DFT results

When a neutral Si atom interacting with a neutral Cd atom in vacuum (lowest-energy state found, zero impact parameter, as a function of c.m. collision energy) is calculated with scalar-relativistic Hartree-Fock (remark: not checked against measurements), the minimum approach distance at an energy of 1 eV is 2.126 angstrom, the minimum approach distance at an energy of 3 eV is 1.911 angstrom, the minimum approach distance at an energy of 10 eV is 1.606 angstrom, the minimum approach distance at an energy of 30 eV is 1.308 angstrom, the minimum approach distance at an energy of 100 eV is 1.019 angstrom and the minimum approach distance at an energy of 300 eV is 0.789 angstrom. We ran rev-vdW-DF2 on cyclo[C(CH2CH3)(SiCl3)CHCHCHCH] adsorbed on Si-terminated IrSi(011) (axes b < a < c) (remark: this method missed its lab check on binding energies) and found that its G$_{ads}$ (harmonic), 10 Pa, 200 °C is -0.30 eV, its G$_{ads}$ (harmonic), 10 Pa, 300 °C is 0.03 eV and its G$_{ads}$ (harmonic), 10 Pa, 400 °C is 0.36 eV. We ran HSE06 on C on Hf's site in HfZrO4 (space group P21) (an ordered alloy) (remark: the carriers may be the host's own; a charge may not be stable; the host's gap may be too narrow) and found that its (0/2+) level relative to the valence band maximum is 0.96 eV and its (0/2+) level's depth below the conduction band minimum is 4.79 eV. We ran PBEsol on Mn segregated at the Σ5 (310)[001] symmetric tilt grain boundary in fcc Ir (A = 0.94 nm² per solute) (remark: only its sign in r2SCAN was checked against measurements) and found that its Δ(2γ_int) per solute atom in the Rice-Wang model, solute at its most stable site on either fracture surface (negative = embrittling) is -0.60 eV. When an O atom (neighbours Zn at 1.88 Å (which has 3 O), Ga at 1.97 Å (4 O), Zn at 2.04 Å (4 O), Zn at 2.07 Å (4 O); 2.38 Å from the defect) at an O vacancy (charge +2; the missing O was bonded to 1 Ga and 3 Zn; nearest metals Ga at 2.1 Å, Zn at 2.4 Å, Zn at 2.4 Å, Zn at 2.6 Å and Zn at 2.9 Å) in amorphous In-Ga-Zn oxide (In:Ga:Zn = 1:3:6) is calculated with HSE06 ΔSCF on r2SCAN geometries (remark: not checked against measurements; a learned potential made the glass; includes a lasting rearrangement of the glass; without the cell's charged background, about 0.2 eV higher per unit of positive charge), the ΔE$_{B}$(O 1s) with respect to the pristine-film O average is 0.70 eV. We ran LDA on Ba,Mo-codoped polar orthorhombic HfO$_{2}$ (Pca2₁) with 6.25% Ba and 6.25% Mo on the cation sites (σ = 0, single SQS configuration, Hf$_{28}$Ba$_{2}$Mo$_{2}$O$_{64}$) (remark: not checked against measurements) and found that its ε$_{∞}$ (mean) is 5.49. We ran RPBE//rev-vdW-DF2 on the surface reaction RhCl3* → RhCl2* + Cl* on the Si-terminated MnP-type RhSi(011) surface (axes b < a < c) (remark: this method puts whole depositions too far uphill) and found that its reaction energy at infinite separation of the adsorbed species is -0.81 eV. When an isolated system of two neutral lanthanum atoms (ΔE = E$_{pair}$ − ΣE_atom, lowest electronic state identified) is calculated with scalar-relativistic MP2 (remark: not checked against measurements), the E$_{int}$ at R = 0.8 Å is 791.4 eV, the E$_{int}$ at R = 0.9 Å is 504.9 eV, the E$_{int}$ at R = 1 Å is 336.1 eV, the E$_{int}$ at R = 1.1 Å is 231.8 eV, the E$_{int}$ at R = 1.2 Å is 163.3 eV and the E$_{int}$ at R = 1.4 Å is 82.25 eV. We ran r2SCAN+rVV10 on a C atom (in C2H5; bonded to 2 H and C, and to 3 W of the surface) of reacted ZnEt2 (split into C2H5Zn (on W) and C2H5 (on W)) on bare W(110) slab (surface coverage 0.88 nm⁻²) (remark: other products may be lower) and found that its interatomic distance between bonded C and H atoms is 1.13 angstrom, its r(C-C) is 1.52 angstrom, its min. C-W bond length (to surface) is 2.26 angstrom, its longest C–W(surf) bond length is 2.45 angstrom and its vertical distance above the highest heavy atom of the adsorbate-free surface is 1.8 angstrom. We ran r2SCAN+rVV10 on graphene with an adsorbed Co_4 cluster (unreacted adsorbed state) (remark: this method missed its lab check) and found that its energy of the heaped or upright form less the flat-lying form is -0.99 eV. When an interstitial H2O (molecular or as 2 OH) in a-In-Ga-Zn-O with In:Ga:Zn = 3:1:1 (at a site beside a void where it rests at charge 0 as two hydroxyls, with O bonded to In at 2.15 Å, In at 2.19 Å, In at 2.23 Å, and O bonded to Ga at 2.14 Å, In at 2.25 Å, In at 2.32 Å, Fermi level at the conduction band minimum, against water vapour) is calculated with HISS (remark: a learned potential made the glass; not checked against measurements, and a related check on crystals missed; without dispersion; one site in one model), the E$_{f}$ (q = 0) is -1.32 eV. When B-doped layered hexagonal Al$_{0.67}$Sc$_{0.33}$N (16.7% of cation sites, layers held flat) (lattice-matched in plane to wurtzite (0001), biaxially strained by +3%, one SQS supercell (Al$_{24}$Sc$_{16}$B$_{8}$N$_{48}$)) is calculated with PBEsol (remark: not checked against measurements), the energy referenced to the wurtzite film is 154.0 meV per formula unit. We ran optB88-vdW//rev-vdW-DF2 on the reaction CH3CNC* + O* → CH2CNC* + OH* on the Ru(10-15) surface (remark: not checked against measurements) and found that its reaction energy at infinite separation of the adsorbed species is 0.35 eV. We ran r2SCAN+rVV10 on the reaction Al-O + H2S → Al-SH + H-O of one molecule with one Al-O bond in glassy Al$_{2}$O$_{3}$ (one 1.88 Å bond screened for low saddle-point and product energies, nearest neighbours 5 O for the attacked Al and 3 Al for the leaving O, whose remaining bonds lie 94° and 131° from this one) (remark: this method missed its lab check on reaction energies; a learned potential made the glass; other bonds change too; the search is unsure in glasses with a metal; the attacked bond doesn't fully break) and found that its net reaction energy E$_{rxn}$ (reference: molecule in vacuum and empty glass matrix, negative values favorable) is 0.09 eV. We ran r2SCAN+rVV10 on polar orthorhombic Hf$_{0.25}$Zr$_{0.75}$O$_{2}$ (space group 29) with a cation-site Ce fraction of 6.25% (unstressed, one Zr$_{23}$Hf$_{7}$Ce$_{2}$O$_{64}$ SQS, uniform polarization inversion, polar → tetragonal → reversed polar) (remark: not checked against measurements) and found that its switching barrier E$_{b}$ is 40.6 meV per formula unit, its ΔE(reversed − initial), same dopant site occupancy is 2.6 meV per formula unit and its P$_{s}$ along c (ΔP/2) is 51.3 μC cm⁻². When the reaction Ti(NH3)Br4* → Ti(HBr)(NH2)Br3* on N/Ti-terminated TiN(100) is calculated with harmonic transition-state theory on rev-vdW-DF2 (remark: this method missed its lab check on barriers; a bond is so stretched that an adsorbate may be little more than its pieces; further bonds break past the saddle), the log10 of the reverse rate coefficient in s⁻¹ at 300 °C is 10.5. We ran PBE0-D3(BJ) on r2SCAN+rVV10 geometries on the reaction P=O + NH3 → P(NH2)-OH of one molecule with one P=O bond in BPSG (Si$_{28}$B$_{6}$P$_{4}$O$_{75}$ model, Si:B:P = 14:3:2) (at one 1.45 Å bond picked for a low transition state, with the attacked P bonded to O at 1.45, O at 1.56, O at 1.57 and O at 1.58 Å, and the double bond's O to P at 1.45 Å, the 1st of 2 such) (remark: the same calculation in r2SCAN+rVV10 missed its lab check on reaction energies; the glass is a bond-switching model) and found that its net reaction energy E$_{rxn}$ (reference: molecule in vacuum and empty glass matrix, negative values favorable) is 0.42 eV. When an O atom (bonded to 1 In and 2 Ga; 3.04 Å from the defect) at interstitial H (charge -1; as a hydroxyl; nearest metals Ga at 2.4 Å, Zn at 2.6 Å, In at 2.8 Å, In at 2.9 Å and Ga at 3.2 Å) in amorphous In-Ga-Zn oxide (In:Ga:Zn = 1:4:1) is calculated with LAK on r2SCAN geometries (remark: such values missed their lab check; a learned potential made the glass; metals trap two of the electrons, and in HSE06 such forms are almost never as stable as charge +1), the C_Q(¹⁷O) is 5.30 MHz. We ran rev-vdW-DF2 on Nb(CO)3 adsorbed on Si-terminated NbSi2(10-12) (remark: this method missed its lab check) and found that its ΔE$_{f}$ [Nb(s), CH$_{4}$(g), H$_{2}$O(g), H$_{2}$(g) reference] is 3.96 eV. When Ni(iPr-amd)2 adsorbed on Al/Ni-terminated NiAl(110) precovered with 7.3 CH3 per nm² (1.64 nm² cell, iPr-amd: N,N'-diisopropylacetamidinate) is calculated with optB88-vdW//rev-vdW-DF2 (remark: the same calculation in rev-vdW-DF2 missed its lab check on clean surfaces), the chemisorption or physisorption energy (negative if bound) is -1.44 eV. When W(CO)6 adsorbed on Si0.5Ge0.5(100), with OH on each dimer's Si and H on its Ge, on alternate sides of the row (coverage 0.82 per nm², intact) is calculated with rev-vdW-DF2//r2SCAN+rVV10 (remark: not checked against measurements; one random arrangement of the alloy), the E$_{slab}$+ads − E$_{slab}$ − E$_{ads}$,free is -0.51 eV. We ran a collision-limit estimate on ωB97M(2)//PBE0-D3(BJ) with Lindemann falloff on the gas-phase reaction CF2CCHCCF → CF2CCCCF + H (remark: not checked against measurements) and found that its log10(k$_{max}$ / s⁻¹) at 300 °C in 100 Pa N$_{2}$, with k$_{max}$ an upper bound on the rate constant is -14.7. We ran r2SCAN+rVV10 on an unsupported (100) thin film of brookite-phase TiO$_{2}$ with 6 cation layers (planes indexed in a 9.2 Å × 5.4 Å × 5.1 Å cell, 3 O → 2 N exchanges at a coverage of 1 per 28 Å² cell on each face) (remark: not checked against measurements) and found that its effective coordination number in cation layer 1 from the surface, averaged over both faces is 4.0, its effective coordination number in cation layer 2 from the surface, averaged over both faces is 5.7 and its effective coordination number in cation layer 3 from the surface, averaged over both faces is 5.65. We ran PBEsol on the N-terminated rock-salt TaN(111) / Al-terminated θ-CuAl2(110) junction (bottom layer named first, 7:3 surface-cell coincidence, residual strain ≤ 1.6%, close-packed rows at 17° to those of the preceding crystal) (remark: the same calculation in r2SCAN missed its lab check; an idealized interface) and found that its W$_{adh}$ for TaN (bottom)/CuAl$_{2}$ (top) is 1.11 J m⁻².